r2SCAN gives trigonal LaW3O9 (P-3m1, trigonal) a total magnetic moment per atom of 0.00 Bohr magnetons per atom.
r2SCAN predicts that double perovskite K2NaGaF6 has a frequency shift per unit pressure of the highest Gamma-point phonon of 9.74 cm⁻¹ per GPa, a Grüneisen parameter γ of the highest Γ-point mode of 0.91, a pressure slope dν/dP of the highest-wavenumber Raman band of 9.74 cm⁻¹ per GPa, a lowest mode Grüneisen parameter among Γ-point phonons above 50 cm⁻¹ of 0.44, a bulk modulus under hydrostatic pressure of 52 GPa and a highest Γ-point phonon frequency without LO–TO splitting of 559 cm^-1.
Experiment gives BaTiO3 (P4mm) a formation enthalpy of -1653 kJ/mol (298 K). HSE06 predicts that cubic BaTiO3 (Pm-3m) has a heat of formation of -3.22 eV atom⁻¹.
r2SCAN gives rhombohedral K2NaCu3As2 (R-3m, rhombohedral) a calculated density of 3.90 g/cm³, an energy relative to competing phases of 81 meV atom⁻¹ and an energy of cohesion of 2.85 eV atom⁻¹.
r2SCAN+rVV10 gives tetragonal Rb2HgCl4 (P4/mmm, tetragonal) a calculated energy gap of 2.13 eV.
r2SCAN+rVV10 predicts that orthorhombic PrRh2IrB2 (Cmmm, orthorhombic) (remark: 4f moments left out) has a total magnetic moment per atom of 0.00 Bohr magnetons per atom.
r2SCAN predicts that monoclinic strontium chlorite (C2, monoclinic) has a heat of formation of -0.81 eV atom⁻¹.
r2SCAN predicts that Mn2BiSb (P-6m2) has a heat of formation of -0.14 eV atom⁻¹.
r2SCAN+rVV10 predicts that AuTe2Br (Cmcm) has a volume of 28.4 Å^3/atom.
the Bethe-Salpeter equation (on r2SCAN's bands) predicts that monoclinic GeOF2 (C2/c, monoclinic) has a Bethe-Salpeter binding energy Eb of the first singlet exciton of 0.803 eV, an energy of the first bright exciton relative to the lowest singlet exciton of 0.000 meV, a total oscillator strength density of the lowest-lying bright exciton of 0.58 per nm³ and a singlet–triplet energy gap ΔEST of 237.0 meV.
an independent-particle absorption spectrum (r2SCAN+rVV10, shifted to G0W0's gap) predicts that rhombohedral CaLa2GeCl4 (R-3m, rhombohedral) has a polarization anisotropy of the absorption onset of 0.50 eV, a maximum theoretical power conversion efficiency (PCE) of a solar absorber layer 500 nm thick of 20.2 %, an optical absorption coefficient α at 1064 nm of 15.51 per μm, a birefringence (λ = 1064 nm) of 0.095, a refractive index at 1064 nm of 2.53 and a calculated absorption onset relative to the band gap of 0.17 eV.
r2SCAN gives rhombohedral Sr2ThMn2As4 (R-3m, rhombohedral) an effective hole mass mh* along the direction of largest mass of 16.3 mₑ, a splitting between the top two valence bands at the VBM of 0.00 eV, a minimum energy separation to the next conduction band for states near the CBM of 0.51 eV and a minimum splitting between the top two valence bands near the VBM of 0.00 eV.